First-principles data

[r2SCAN with HSE06's shift] a-Ge16As31Se53 (at.%) (remark: a learned potential made the glass; this method failed a lab check: Tauc gap, between like materials): theoretical Tauc-plot optical bandgap = 1.520 eV
[r2SCAN with HSE06's shift] a-(Ta2O5)0.242(ZrO2)0.398(HfO2)0.36 (remark: a learned potential made the glass): theoretical Tauc-plot optical bandgap = 4.900 eV, index of refraction (n) for 633 nm light = 2.130